Computed values

Q: What does r2SCAN give for H_i diffusion in indium phosphide (InP) (path: the lowest for long-range travel, charge +1) (remark: it may have changed its form; this method missed its lab check)?
A: The lowest migration barrier over all orientations under -2% biaxial strain in the (001) plane is 0.767 eV.

Q: What does r2SCAN give for Ga migration by the interstitial mechanism in C (Fd-3m) (path: the lowest for long-range travel along one line, charge +1) (remark: a rival form or path lies close; it may have changed its form; this method missed its lab check)?
A: The lowest migration barrier over all orientations under -2% biaxial strain in the (001) plane is 3.819 eV.